LAK on r2SCAN geometries predicts that an O atom (bonded to 1 In, 1 Ga and 2 Zn; 3.09 Å from the defect) at interstitial H (charge -1; as H on metal; nearest metals Zn at 1.7 Å, Zn at 1.9 Å, Zn at 2.1 Å, Ga at 2.7 Å and Zn at 2.7 Å) in a-InGaZnO4 (low density, 5.53 g/cc) (remark: such values missed their lab check; a learned potential made the glass; usually not the lowest form at this charge) has a nuclear quadrupole coupling constant C_Q of ¹⁷O of 2.01 MHz.